Simulation summary

With r2SCAN, we obtain for HfGe2 in Cmcm a density of 10.07 g/cm³, an energy above competing phases of -20 meV/atom, a cohesive energy of 5.19 eV/atom and a states at Fermi level of 0.26 per eV per atom.
With r2SCAN, we obtain for Sc2N in P63/mmc a density of 3.58 g/cm³, an energy above competing phases of 88 meV/atom, a cohesive energy of 5.66 eV/atom and a states at Fermi level of 0.67 per eV per atom.
Calculations on CsGe4Nb16Te16 in P4/m with r2SCAN+rVV10 yield a density of 6.17 g/cm³, an energy above competing phases of 3 meV/atom, a cohesive energy of 5.10 eV/atom and a states at Fermi level of 0.11 per eV per atom.
With r2SCAN, we obtain for Pd6AuAl in Cmcm a density of 11.91 g/cm³, an energy above competing phases of 2 meV/atom, a cohesive energy of 4.32 eV/atom and a states at Fermi level of 0.55 per eV per atom.